Calculations on the gas-phase adduct of ScBr<sub>3</sub> with SiH<sub>3</sub>N(CH<sub>3</sub>)<sub>2</sub> preceding ligand exchange to Sc(N(CH<sub>3</sub>)<sub>2</sub>)Br<sub>2</sub> and SiH<sub>3</sub>Br (singlet) with ωB97X-D3(BJ) yield an entropy at 298 K and 1 bar relative to the separated reactants of -177.3 J/(mol K) and a total Hirshfeld charge on the first reactant's atoms of -0.31 e.

With ωB97X-D3(BJ), we obtain for the association complex formed by MoI<sub>4</sub> and AlH(CH<sub>3</sub>)<sub>2</sub> in the gas phase before they exchange ligands to yield MoHI<sub>3</sub> and Al(CH<sub>3</sub>)<sub>2</sub>I (triplet) an entropy at 298 K and 1 bar relative to the separated reactants of -153.5 J/(mol K), a total Hirshfeld charge on the first reactant's atoms of 0.27 e and a net spin population on the first reactant's atoms of 1.99.

With ωB97X-D3(BJ), we obtain for the entrance-channel complex of the protolysis Al(CH<sub>3</sub>)<sub>3</sub>(g) + (CH<sub>3</sub>)<sub>3</sub>CNH<sub>2</sub>(g) → Al((CH<sub>3</sub>)<sub>3</sub>CNH)(CH<sub>3</sub>)<sub>2</sub>(g) + CH<sub>4</sub>(g) (singlet) an entropy at 298 K and 1 bar relative to the separated reactants of -177.5 J/(mol K) and a total Hirshfeld charge on the first reactant's atoms of -0.33 e.

Calculations on the prereactive complex in the gas-phase abstraction reaction of RhCl3 with CH3 forming RhCl2 and CH3Cl (spin multiplicity 2) with ωB97X-D3(BJ) (remark: a ground state's spin is unsure) yield an entropy at 298 K and 1 bar relative to the separated reactants of -139.5 J/(mol K).

With ωB97X-D3(BJ), we obtain for the product complex of the gas-phase reaction Al(CH3CH(CH3)O)(CH3)2 + Si(OH)(NH2)3 → Al(OSi(NH2)3)(CH3)2 + CH3CH(CH3)OH (singlet; second reactant: a molecular model of a silanol on nitride; surface modeled: silicon nitride) an entropy at 298 K and 1 bar relative to the separated reactants of -216.3 J/(mol K) and a total Hirshfeld charge on the first reactant's atoms of 0.04 e.

Calculations on the reactant complex of the gas-phase ligand exchange Rh(acac)(cod) + Zn(C2H5)2 → Rh(C2H5)(cod) + Zn(C2H5)(acac) (singlet; acac: acetylacetonate, cod: 1,5-cyclooctadiene) with ωB97X-D3(BJ) yield an entropy at 298 K and 1 bar relative to the separated reactants of -192.2 J/(mol K) and a total Hirshfeld charge on the first reactant's atoms of 0.12 e.

With ωB97X-D3(BJ), we obtain for the reactant complex of the gas-phase oxidative addition CoCl2 + HCl → CoHCl3 (quartet) an entropy at 298 K and 1 bar relative to the separated reactants of -100.1 J/(mol K), a total Hirshfeld charge on the first reactant's atoms of -0.21 e and a net spin population on the first reactant's atoms of 2.94.

Calculations on the pre-reaction complex of the gas-phase insertion SiH<sub>2</sub>Cl<sub>2</sub> + SiH<sub>2</sub> → SiH<sub>2</sub>ClSiH<sub>2</sub>Cl (singlet) with ωB97X-D3(BJ) yield an entropy at 298 K and 1 bar relative to the separated reactants of -157.8 J/(mol K), a H-Si distance (shortest additional bond between the two reactants) of 1.55 Å, a H-Si Mayer bond order (shortest additional bond between the two reactants) of 0.67, a H-Si distance (longest additional bond between the two reactants) of 1.94 Å, a H-Si Mayer bond order (longest additional bond between the two reactants) of 0.24 and a total Hirshfeld charge on the first reactant's atoms of -0.07 e.

Calculations on the product complex (PC) for the ligand exchange InF<sub>3</sub>(g) + AlH(CH<sub>3</sub>)<sub>2</sub>(g) → InHF<sub>2</sub>(g) + Al(CH<sub>3</sub>)<sub>2</sub>F(g) (singlet) with ωB97X-D3(BJ) yield an entropy at 298 K and 1 bar relative to the separated reactants of -173.7 J/(mol K), a F-Al distance (additional bond between the two reactants) of 1.83 Å, a F-Al Mayer bond order (additional bond between the two reactants) of 0.61 and a total Hirshfeld charge on the first reactant's atoms of -0.06 e.

Calculations on the reactant complex of the gas-phase reaction Al(CH3CH(CH3)O)(CH3)2 + SiH3OH → Al(CH3CH(CH3)O)(OSiH3)(CH3) + CH4 (singlet; second reactant: a molecular model of a lone silanol, in its smallest model; surface modeled: silica) with ωB97X-D3(BJ) yield an entropy at 298 K and 1 bar relative to the separated reactants of -200.1 J/(mol K), a O-Si distance (additional bond between the two reactants) of 1.93 Å, a O-Si Mayer bond order (additional bond between the two reactants) of 0.54 and a total Hirshfeld charge on the first reactant's atoms of 0.03 e.

With ωB97X-D3(BJ), we obtain for the reactant complex of the gas-phase reaction Zr(N(CH3)2)4 + cyclo[NHSiH2NHSiH2] → Zr(cyclo[NSiH2NHSiH2])(N(CH3)2)3 + HN(CH3)2 (singlet; second reactant: a molecular model of a silazane ring of two Si; surface modeled: silicon nitride) (remark: a structure keeps a stray imaginary mode) an entropy at 298 K and 1 bar relative to the separated reactants of -219.3 J/(mol K).

With ωB97X-D3(BJ), we obtain for an intermediate in the homogeneous gas-phase conversion of NbCl<sub>5</sub> and N<sub>2</sub>H<sub>4</sub> into Nb(NH<sub>2</sub>NH)Cl<sub>4</sub> and HCl via protolysis (singlet, whose only reacting bonds are the old H-N and the new Nb-N) an entropy at 298 K and 1 bar relative to the separated reactants of -162.7 J/(mol K), a Cl-H distance (additional bond between the two reactants) of 1.96 Å, a Cl-H Mayer bond order (additional bond between the two reactants) of 0.28 and a total Hirshfeld charge on the first reactant's atoms of -0.31 e.

Calculations on the product complex of the gas-phase oxygen transfer CrO2Cl2 + CO → CrOCl2 + CO2 (singlet) with ωB97X-D3(BJ) (remark: spin-contaminated) yield an entropy at 298 K and 1 bar relative to the separated reactants of -112.5 J/(mol K), a O-O distance (additional bond between the two reactants) of 2.32 Å, a O-O Mayer bond order (additional bond between the two reactants) of 0.21, a total Hirshfeld charge on the first reactant's atoms of -0.30 e and a magnitude of the net spin population on the first reactant's atoms of 0.00.

With ωB97X-D3(BJ), we obtain for the encounter complex of PtCl2(CO) and CH4 en route to the oxidative-addition product PtH(CH3)Cl2(CO) in the gas phase (spin multiplicity 1) an entropy at 298 K and 1 bar relative to the separated reactants of -138.4 J/(mol K), a Pt-H distance (additional bond between the two reactants) of 2.07 Å, a Pt-H Mayer bond order (additional bond between the two reactants) of 0.13 and a total Hirshfeld charge on the first reactant's atoms of -0.14 e.

With ωB97X-D3(BJ), we obtain for the gas-phase adduct of Al(CH<sub>3</sub>)<sub>2</sub>Cl with SiH<sub>3</sub>N(CH<sub>3</sub>)<sub>2</sub> preceding ligand exchange to Al(N(CH<sub>3</sub>)<sub>2</sub>)(CH<sub>3</sub>)<sub>2</sub> and SiH<sub>3</sub>Cl (singlet) an entropy at 298 K and 1 bar relative to the separated reactants of -200.5 J/(mol K) and a total Hirshfeld charge on the first reactant's atoms of -0.29 e.

With ωB97X-D3(BJ) (ωB97X-V for some structures), we obtain for the reactant complex of the gas-phase oxidative addition Ru(PhEt) + HI → RuH(PhEt)I (triplet; PhEt: ethylbenzene) an entropy at 298 K and 1 bar relative to the separated reactants of -127.4 J/(mol K).

With ωB97X-D3(BJ), we obtain for the reactant complex of the gas-phase oxidative addition NiCl2 + SiH4 → NiH(SiH3)Cl2 (triplet) an entropy at 298 K and 1 bar relative to the separated reactants of -95.2 J/(mol K), a total Hirshfeld charge on the first reactant's atoms of -0.17 e and a net spin population on the first reactant's atoms of 1.92.

Calculations on the product complex of the gas-phase oxygen transfer Ir(EtCp) + N2O → IrO(EtCp) + N2 (triplet) with ωB97X-D3(BJ) yield an entropy at 298 K and 1 bar relative to the separated reactants of -155.4 J/(mol K), a Ir-N distance (shorter additional bond between the two reactants) of 1.98 Å, a Ir-N Mayer bond order (shorter additional bond between the two reactants) of 0.67, a Ir-N distance (longer additional bond between the two reactants) of 3.08 Å, a Ir-N Mayer bond order (longer additional bond between the two reactants) of 0.13 and a total Hirshfeld charge on the first reactant's atoms of 0.23 e.

Calculations on the product complex of the gas-phase ligand exchange Ru(C2H5)Cp(CO)2 + AlH(CH3)2 → RuHCp(CO)2 + Al(C2H5)(CH3)2 (singlet) with ωB97X-D3(BJ) yield an entropy at 298 K and 1 bar relative to the separated reactants of -181.2 J/(mol K), a Ru-Al distance (additional bond between the two reactants) of 3.02 Å, a Ru-Al Mayer bond order (additional bond between the two reactants) of 0.16 and a total Hirshfeld charge on the first reactant's atoms of 0.15 e.

Calculations on the product complex (PC) for the ligand exchange Si(CH<sub>3</sub>)<sub>4</sub>(g) + AlH<sub>3</sub>(g) → SiH(CH<sub>3</sub>)<sub>3</sub>(g) + AlH<sub>2</sub>(CH<sub>3</sub>)(g) (singlet) with ωB97X-D3(BJ) yield an entropy at 298 K and 1 bar relative to the separated reactants of -103.8 J/(mol K), a Si-Al distance (additional bond between the two reactants) of 3.07 Å, a Si-Al Mayer bond order (additional bond between the two reactants) of 0.15 and a total Hirshfeld charge on the first reactant's atoms of 0.05 e.

Calculations on an intermediate minimum on the potential energy surface for the gas-phase ligand exchange NiCl<sub>2</sub> + BH<sub>3</sub> → NiHCl + BH<sub>2</sub>Cl (triplet, with both the old and the new bonds) with ωB97X-D3(BJ) yield an entropy at 298 K and 1 bar relative to the separated reactants of -130.1 J/(mol K), a Ni-B distance (additional bond between the two reactants) of 2.00 Å, a Ni-B Mayer bond order (additional bond between the two reactants) of 0.46, a Ni-H distance (additional bond between the two reactants) of 1.78 Å, a Ni-H Mayer bond order (additional bond between the two reactants) of 0.31 and a total Hirshfeld charge on the first reactant's atoms of 0.07 e.

Calculations on the reactant complex of the gas-phase ligand exchange Ru(Me-amd)2(CO)2 + AlH3 → RuH(Me-amd)(CO)2 + AlH2(Me-amd) (singlet; Me-amd: N,N'-dimethylacetamidinate) with ωB97X-D3(BJ) yield an entropy at 298 K and 1 bar relative to the separated reactants of -185.1 J/(mol K) and a total Hirshfeld charge on the first reactant's atoms of 0.37 e.

Calculations on an intermediate of the gas-phase reaction Hf(CH3O)(MeCp)2(CH3) + cyclo[OSiH2OSiH2] → Hf(OSiH2OSiH2OCH3)(MeCp)2(CH3) (singlet, with both the old and the new bonds; second reactant: a molecular model of a siloxane ring of two Si; surface modeled: silica) with ωB97X-D3(BJ) yield an entropy at 298 K and 1 bar relative to the separated reactants of -198.7 J/(mol K) and a total Hirshfeld charge on the first reactant's atoms of 0.20 e.

With ωB97X-D3(BJ), we obtain for the gas-phase reactant complex for RuO<sub>4</sub> + Si(NH<sub>2</sub>)(OSiH<sub>3</sub>)<sub>3</sub> → RuO<sub>3</sub>(OSi(OSiH<sub>3</sub>)<sub>3</sub>)(NH<sub>2</sub>) (singlet; second reactant: a molecular model of an amino group on oxide; surface modeled: silicon oxynitride) an entropy at 298 K and 1 bar relative to the separated reactants of -165.6 J/(mol K) and a total Hirshfeld charge on the first reactant's atoms of 0.01 e.

With ωB97X-D3(BJ), we obtain for the product complex (PC) for the ligand exchange HfF<sub>4</sub>(g) + AlH<sub>3</sub>(g) → HfHF<sub>3</sub>(g) + AlH<sub>2</sub>F(g) (singlet) an entropy at 298 K and 1 bar relative to the separated reactants of -130.6 J/(mol K), a F-Al distance (additional bond between the two reactants) of 1.83 Å, a F-Al Mayer bond order (additional bond between the two reactants) of 0.57 and a total Hirshfeld charge on the first reactant's atoms of -0.01 e.

With ωB97X-D3(BJ), we obtain for an intermediate (INT) between the reactants WOCl<sub>4</sub> + BCl<sub>3</sub> and the addition product W(BCl<sub>2</sub>O)Cl<sub>5</sub> in the gas phase (singlet, with both the old and the new bonds) an entropy at 298 K and 1 bar relative to the separated reactants of -173.7 J/(mol K) and a total Hirshfeld charge on the first reactant's atoms of 0.12 e.

Calculations on an intermediate in the homogeneous gas-phase conversion of TaI<sub>5</sub> and N<sub>2</sub>H<sub>4</sub> into Ta(NH<sub>2</sub>NH)I<sub>4</sub> and HI via protolysis (singlet, whose only reacting bonds are the old H-N and the new Ta-N) with ωB97X-D3(BJ) yield an entropy at 298 K and 1 bar relative to the separated reactants of -173.8 J/(mol K), a I-H distance (additional bond between the two reactants) of 2.36 Å, a I-H Mayer bond order (additional bond between the two reactants) of 0.27 and a total Hirshfeld charge on the first reactant's atoms of -0.33 e.

With ωB97X-D3(BJ), we obtain for the reactant complex of the gas-phase reaction CH3C(O)OH + Si(OH)(OSiH3)3 → H2O + Si(OSiH3)3(OC(O)(CH3)) (singlet; second reactant: a molecular model of a lone silanol; surface modeled: silica) an entropy at 298 K and 1 bar relative to the separated reactants of -178.5 J/(mol K) and a total Hirshfeld charge on the first reactant's atoms of 0.05 e.

With ωB97X-D3(BJ), we obtain for an intermediate of the gas-phase ligand exchange AlF3 + BH3 → AlHF2 + BH2F (singlet, with both the old and the new bonds) an entropy at 298 K and 1 bar relative to the separated reactants of -135.4 J/(mol K), a Al-B distance (additional bond between the two reactants) of 2.29 Å, a Al-B Mayer bond order (additional bond between the two reactants) of 0.21 and a total Hirshfeld charge on the first reactant's atoms of 0.05 e.

Calculations on an intermediate of the gas-phase abstraction MoO2I2 + SiCl3 → MoO2I + SiCl3I (doublet, with both the old and the new bonds) with ωB97X-D3(BJ) yield an entropy at 298 K and 1 bar relative to the separated reactants of -157.5 J/(mol K), a total Hirshfeld charge on the first reactant's atoms of -0.20 e and a net spin population on the first reactant's atoms of 0.98.

Calculations on the reactant-complex minimum on the gas-phase potential energy surface for MoOF<sub>4</sub> + Si(NH<sub>2</sub>)(OSiH<sub>3</sub>)<sub>3</sub> → MoO(NH<sub>2</sub>)F<sub>3</sub> + SiF(OSiH<sub>3</sub>)<sub>3</sub> (singlet; second reactant: a molecular model of an amino group on oxide; surface modeled: silicon oxynitride) with ωB97X-D3(BJ) yield an entropy at 298 K and 1 bar relative to the separated reactants of -189.0 J/(mol K) and a total Hirshfeld charge on the first reactant's atoms of -0.08 e.

Calculations on the product complex (PC) for the ligand exchange MoOCl<sub>4</sub>(g) + AlH(CH<sub>3</sub>)<sub>2</sub>(g) → MoH(O)Cl<sub>3</sub>(g) + Al(CH<sub>3</sub>)<sub>2</sub>Cl(g) (singlet) with ωB97X-D3(BJ) yield an entropy at 298 K and 1 bar relative to the separated reactants of -166.5 J/(mol K), a Cl-Al distance (additional bond between the two reactants) of 2.34 Å, a Cl-Al Mayer bond order (additional bond between the two reactants) of 0.51 and a total Hirshfeld charge on the first reactant's atoms of 0.01 e.